Computed values

compound	space group	theory	Pr 5d partial density of states at the Fermi level per eV per Pr atom	Ru 4d partial density of states at the Fermi level per eV per Ru atom	P 3p partial density of states at the Fermi level per eV per P atom
Pr5Ru19P12	P-62m, No. 189	r2SCAN meta-GGA	0.38	0.61	0.13